Simulation summary

a-Ga₀.₅₁Si₀.₃W₀.₁₉O₁.₉₄ / r2SCAN with HSE06's shift (remark: a learned potential made the glass) / calculated Tauc bandgap Eg: 4.54 eV / real part of the refractive index at 633 nm: 1.721
a-Ta₀.₅₅Ti₀.₄₅O₂.₂₇ / r²SCAN (remark: a learned potential made the glass) / static dielectric constant: 23.6
a-Si₀.₇₈Al₀.₂₂O₁.₈₉ / r2SCAN with HSE06's shift (remark: a learned potential made the glass) / calculated Tauc bandgap Eg: 6.90 eV / real part of the refractive index at 633 nm: 1.499
a-Ga₀.₅₂Ge₀.₂₈W₀.₂O₁.₉₄ / r²SCAN (remark: a learned potential made the glass) / static dielectric constant: 8.99
a-Se₀.₄₁Te₀.₃₉Ge₀.₂ / r²SCAN (remark: a learned potential made the glass) / static dielectric constant: 13.8
a-B₀.₅Ca₀.₂₂Si₀.₂Al₀.₀₈O₁.₄₉ / r2SCAN+rVV10 (remark: a learned potential made the glass) / volumetric mass density: 2.408 g/cc / tensile modulus: 55.6 GPa / average coordination number of the cations: 4.12 / mean bond length ⟨d⟩: 1.816 angstrom / formation energy: -2.88 eV atom⁻¹
a-Ge₀.₅Te₀.₃Sn₀.₁₅Sb₀.₀₅ / r2SCAN+rVV10 (remark: a learned potential made the glass) / volumetric mass density: 5.705 g/cc / tensile modulus: 43.9 GPa / average atomic coordination: 3.41 / mean bond length ⟨d⟩: 2.687 angstrom / formation energy: 0.0543 eV atom⁻¹
a-Te₀.₃₉As₀.₃₃Se₀.₂₈ / r2SCAN+rVV10 (remark: a learned potential made the glass) / volumetric mass density: 5.070 g/cc / tensile modulus: 17.7 GPa / average atomic coordination: 2.37 / mean bond length ⟨d⟩: 2.575 angstrom / formation energy: 0.0540 eV atom⁻¹
a-Si₀.₅₂K₀.₃B₀.₁P₀.₀₈O₁.₅₄ / r²SCAN (remark: a learned potential made the glass) / static dielectric constant: 5.47
a-Zn₀.₇₁Ga₀.₁₅W₀.₁₄O₁.₃₅ / r2SCAN with HSE06's shift (remark: a learned potential made the glass) / calculated Tauc bandgap Eg: 3.30 eV / real part of the refractive index at 633 nm: 2.004
a-Ti₀.₈₈Al₀.₁₂O₁.₉₄ / r2SCAN+rVV10 (remark: a learned potential made the glass) / volumetric mass density: 3.825 g/cc / tensile modulus: 121 GPa / average coordination number of the cations: 5.51 / mean bond length ⟨d⟩: 1.931 angstrom / formation energy: -3.28 eV atom⁻¹
amorphous silicon calcium magnesium oxynitride (Ca/(Si+Ca+Mg) = 0.28, Mg/(Si+Ca+Mg) = 0.08, N/(N+O) = 0.26) / r2SCAN with HSE06's shift (remark: a learned potential made the glass) / calculated Tauc bandgap Eg: 5.36 eV / real part of the refractive index at 633 nm: 1.711
amorphous N51Si37H12 at 2.571 g/cm³ / r2SCAN+rVV10 (remark: a learned potential made the glass) / tensile modulus: 194 GPa / mean bond length ⟨d⟩: 1.761 angstrom / formation energy: -0.944 eV atom⁻¹ / P: -6.9 GPa
amorphous silicon aluminum oxynitride (Al/(Si+Al) = 0.05, N/(N+O) = 0.2) / r²SCAN (remark: a learned potential made the glass) / static dielectric constant: 5.15
amorphous Ti91Nb9 oxide / r2SCAN+rVV10 (remark: a learned potential made the glass) / volumetric mass density: 3.975 g/cc / tensile modulus: 110 GPa / average coordination number of the cations: 5.57 / mean bond length ⟨d⟩: 1.932 angstrom / formation energy: -3.24 eV atom⁻¹
amorphous W50B39Co11 / r²SCAN (remark: a learned potential made the glass) / volumetric mass density: 14.83 g/cc / average atomic coordination: 11.3 / mean bond length ⟨d⟩: 2.529 angstrom / formation energy: 0.0188 eV atom⁻¹
amorphous Sb41Te31Se23S5 / r2SCAN with HSE06's shift (remark: a learned potential made the glass; this method failed a lab check: Tauc gap, between like materials) / calculated Tauc bandgap Eg: 0.984 eV
amorphous Ge15Se80Te5 / r²SCAN (remark: a learned potential made the glass) / static dielectric constant: 8.30
amorphous silicon yttrium aluminum oxynitride (Y/(Si+Y+Al) = 0.2, Al/(Si+Y+Al) = 0.12, N/(N+O) = 0.6) / r²SCAN (remark: a learned potential made the glass) / static dielectric constant: 10.2
amorphous Ti67W24Si9 oxide / r2SCAN+rVV10 (remark: a learned potential made the glass) / volumetric mass density: 4.397 g/cc / tensile modulus: 77.3 GPa / average coordination number of the cations: 5.22 / mean bond length ⟨d⟩: 1.880 angstrom / formation energy: -2.93 eV atom⁻¹
amorphous Al54B46 oxide / r²SCAN (remark: a learned potential made the glass) / static dielectric constant: 6.39
a-Ta₀.₅Pb₀.₂₅Ti₀.₂₅O₂ / r²SCAN (remark: a learned potential made the glass) / static dielectric constant: 20.9
amorphous silicon aluminum oxynitride (Al/(Si+Al) = 0.2, N/(N+O) = 0.2) / HSE (remark: a learned potential made the glass) / calculated energy gap including band tails: 5.20 eV
amorphous Ge35Sb20Te27S18 / r2SCAN with HSE06's shift (remark: a learned potential made the glass; this method failed a lab check: Tauc gap, between like materials) / calculated Tauc bandgap Eg: 0.525 eV